First-principles data

Task: estimate the revPBE result for the (010) surface of Nb2AsP (space group Imm2) (d_slab = 6.8 Å) (remark: doubtful: it includes the strain energy of another functional's geometry).
Answer: surface energy σ 2.21 J m⁻²

Q: What does r2SCAN+D3(BJ) give for BiSbSeTe2 (space group P2/m)?
A: The volume is 31.9 Å³/atom.